Calculated properties

Formula & Case & Method & Remark & Result \\
\hline
gaseous V(OMe) & name: methoxovanadium & ωB97M-V without VV10//ωB97X-D3(BJ) & not checked against measurements & mean electronic polarisability at zero frequency 14.5 Å³ \\
non-crystalline In–Ga–Zn oxide with [In]:[Ga]:[Zn] = 10:1:1 & Zn atom (bonded to 5 O at 1.99 to 2.18 Å), quenched, defect-free, sample ID 4 & DFT (r2SCAN) & such values missed their lab check; a learned potential made the glass; the sign means little, as η is near 1 & C_Q (e²qQ/h) of ⁶⁷Zn -19.0 MHz; asymmetry ηQ of the quadrupole coupling tensor 0.95 \\
clean W(110) vs. amorphous SiO2 with 4.1 OH/nm² & initial uptake of (diisopropylamino)silane after the inhibitor aniline (100 Pa; a full layer wherever it stays), at 10 Pa precursor & transition-state theory on optB88-vdW//r2SCAN+rVV10 (no better than guessing on published processes) & r2SCAN+rVV10 missed its lab check on sticking probabilities; first steps on ideal surfaces, not a film's selectivity; one patch of a glass that a learned potential made; the reference surface relaxed to a lower form; the slab has a lower form; this approach missed its lab check on selectivity; uptake on W(110) may be too high & orders of magnitude by which uptake on W(110) is faster than on SiO2 at 150 °C 0.0; orders of magnitude by which uptake on W(110) is faster than on SiO2 at 250 °C 0.0; orders of magnitude by which uptake on W(110) is faster than on SiO2 at 350 °C 0.1 \\
the gas-phase dissociative ionization e⁻ + MoMe → Mo + CH3⁺ + 2 e⁻ & - & r2SCAN-D4//ωB97X-D3(BJ) & not checked against measurements & thermodynamic threshold energy at 0 K 12.10 eV \\
amorphous In-Ga-Zn oxide (In:Ga:Zn = 1:4:1) & O atom (bonded to 2 In and 1 Ga; 3.15 Å from the defect) at an O vacancy (charge 0; the missing O was bonded to 1 In and 2 Ga; nearest metals In at 1.1 Å, Ga at 1.5 Å, Ga at 3.2 Å, Ga at 3.3 Å and Ga at 3.4 Å) & HSE06 on r2SCAN geometries & such values missed their lab check; a learned potential made the glass; includes a lasting rearrangement of the glass & C_Q (e²qQ/h) of ¹⁷O 5.00 MHz \\
splitting of surface-bound Ti(CH3CH(CH3)O)(NH3) into Ti(NH3) and CH3CH(CH3)O adsorbates on the nitrogen/titanium-terminated (100) face of TiN & - & rev-vdW-DF2 & - & breaking Ti-O bond distance at the TS 2.68 Å; imaginary frequency of the transition state (magnitude, rigid slab) 68 cm⁻¹; net Bader charge on the adsorbate in the activated complex 0.36 e; zero-point energy contribution to the forward activation barrier 0.00 eV \\
orthorhombic PtSi & - & RPBE & not checked against measurements; the lattice has imaginary phonons at 295 K in one or more functionals & spin-summed Fermi surface area 17.7 Å⁻²; average carrier speed at the Fermi level 7.49 ×10⁵ m/s; N(EF) 0.244 states/(eV atom) \\
InGaZnO4 in the amorphous phase & O atom (bonded to 1 Ga and 2 Zn; to 1 In, 1 Ga and 2 Zn without the defect; 3.31 Å from the defect) at interstitial H (charge -1; as a hydroxyl; nearest metals In at 2.5 Å, In at 2.5 Å, In at 2.6 Å, Zn at 2.9 Å and Ga at 3.1 Å) & DFT (r2SCAN) & not checked against measurements; a learned potential made the glass; metals trap two of the electrons, and in HSE06 such forms are almost never as stable as charge +1; includes a lasting rearrangement of the glass; without the cell's charged background, about 0.2 eV higher per unit of positive charge; with the core hole its sign may differ & O 1s XPS binding energy shift (initial-state approximation) referenced to the mean of all O sites in the defect-free film -0.41 eV; initial-state O 1s core-level binding energy shift relative to the same atom in the defect-free structure -0.50 eV \\
the gas-phase dissociative electron attachment e⁻ + Fe(C4H6)(CO)2 → Fe(C4H6)(CO)⁻ + CO & ligand: butadiene & r2SCAN-D4//ωB97X-D3(BJ) & not checked against measurements; a ground state's spin is unsure & thermodynamic threshold energy at 0 K 0.58 eV \\
SiMe3(NMe2) adsorbed on β-Si3N4(0001) with 6.0 NH2 and 6.0 NH per nm² & non-dissociative adsorption, θ = 0.67 nm⁻² & r2SCAN+rVV10 & - & d_min(H···N) for N-H···N hydrogen bonds donated by the surface 2.13 Å \\
AlCl3(ads) on freestanding ML-MoS2 & non-dissociative adsorption, θ = 0.72 nm⁻² & rev-vdW-DF2//r2SCAN+rVV10 & not checked against measurements; counts from the monomer, though the vapour can be largely dimers & adsorption energy (negative if bound) -0.71 eV \\
Si–Ge bond oxidation by peracetic acid in water (SiH2(OH)–Ge(SiH3)3 cluster model of SiGe) & 1 M etchant, +3 explicit H2O, multi-step oxidation & ωB97M-V/SMD//B3LYP-D4 & this method missed its lab check; in ωB97M-V/SMD it lies below a neighboring minimum, so is no barrier from that side & Gibbs energy of activation for TS1 measured from the separated reactants (Si-O formation and H transfer, 25 °C) 64.0 kJ mol⁻¹ \\